{"formula": "AgIn5S8", "sg": "#111", "xc": "r2SCAN+rVV10", "Ag 4d PDOS per atom integrated over occupied states": 9.8, "mean energy of the filled silver 4d states measured from the valence band edge [eV]": -2.65, "In 5s PDOS per atom integrated over occupied states": 0.9, "mean energy of the filled indium 5s states measured from the valence band edge [eV]": -6.69, "In 5p PDOS per atom integrated over occupied states": 1.5, "S 3p PDOS per atom integrated over occupied states": 4.6}
{"formula": "Rb2NaSc3F12", "sg": "#166", "xc": "r2SCAN meta-GGA", "energy separation between the two highest valence bands [eV]": 0.00}
{"formula": "Zn2FeSbO6", "sg": "R3", "xc": "r2SCAN+U", "bulk modulus B [GPa]": 199}
{"formula": "La4Ir2Sn3Ge2", "sg": "#12", "xc": "r2SCAN meta-GGA", "unscreened plasma frequency [eV]": 2.65, "RMS Fermi velocity [×10⁵ m/s]": 3.43, "ρ_0 × λ [×10⁻¹⁶ Ω m²]": 25.6, "minimum plasma frequency [eV]": 1.53, "max. plasma freq. [eV]": 3.29, "ρλ along the most favorable axis [×10⁻¹⁶ Ω m²]": 17.5}
{"formula": "Ba3U2NpO9", "sg": "#12", "xc": "HSE06 hybrid DFT", "largest sphere-integrated Np moment magnitude [μ_B]": 2.60, "largest sphere-integrated U moment magnitude [μ_B]": 1.63}
{"formula": "USbTe", "sg": "#129", "xc": "r2SCAN+rVV10", "DOS-weighted average of E − E_F over occupied Sb 5p states [eV]": -2.98, "Te 5s PDOS per atom integrated over occupied states": 1.6, "DOS-weighted average of E − E_F over occupied Te 5s states [eV]": -11.29, "Te 5p PDOS per atom integrated over occupied states": 4.3, "DOS-weighted average of E − E_F over occupied Te 5p states [eV]": -2.97}
{"formula": "PdSbAs2", "sg": "C2/m", "xc": "r2SCAN meta-GGA", "absorptive part of the interband relative permittivity at 3 eV": 17, "absorptive part of the interband relative permittivity at 5 eV": 6.7}
{"formula": "LaGaOS2", "sg": "#29", "xc": "r2SCAN meta-GGA", "conduction-band density-of-states effective mass [m_0]": 1.7, "effective DOS N_c (T = 300 K) [cm^-3]": 5.5e+19, "energy separation between the two lowest conduction bands [eV]": 0.35, "hole effective mass m_h* [m_0]": 1.4, "valence-band density-of-states effective mass [m_0]": 1.8, "effective density of states at the valence band edge at 300 K [cm^-3]": 6e+19}